First-principles data

With r²SCAN, we obtain for NaFeGeO4 (space group P2_13, #198) a largest atomic spin magnetic moment of 4.060 Bohr magnetons.
Calculations on ordered Hf0.5Ti0.5NbN2 (space group P2/m, #10) (uniaxially strained by +0.5% along [001]) with LAK yield a N(E) within ~0.2 eV of E_F of 0.393 states/eV per atom, an energy difference ΔE with respect to the unstrained lattice of 0.271 meV per atom and a uniaxial normal stress (compression negative) of 1.748 GPa.